Simulation summary

| Formula | Symmetry | Case | Theory | Remark | Magnetization M [Bohr magnetons per atom] |
|---|---|---|---|---|---|
| CoAg4Cu3 | No. 6 | - | HSE06 | - | 0.00 |
| Fe2Pt | C2/m | - | MGGAC | - | 2.08 |
| Co3InSn2 | No. 99 | - | rev-vdW-DF2 | - | 0.59 |
| Cu2Cr3SbSe8 | No. 166 | parallel spin alignment | HSE12s | - | 0.62 |
| Dy2Pd3ZnSi4 | P-4m2 | - | r2SCAN | - | 0.95 |
| MnTi2Se4 | C2/m | spins 120° spiral | PBEsol | - | 0.00 |
| ZrMn4In | No. 216 | up-up-down-down magnetic structure | HSE06 | - | 0.00 |
| Ni7Cu2 | No. 12 | same cell size and shape as Pd7Cu2 | BEEF-vdW | - | 0.49 |
| AlB2-type plutonium diboride | - | +2% strain applied along the [0001] axis | r2SCAN | not the ground state | 1.48 |
| V3HfCN3 | No. 123 | same cell size and shape as Ti3HfCN3 | r2SCAN | - | 0.58 |
| cobalt monoboride | No. 187 | same cell size and shape as RuB | LDA | - | 0.00 |
| Rh2MnSe6 | No. 12 | - | optPBE-vdW | - | 0.18 |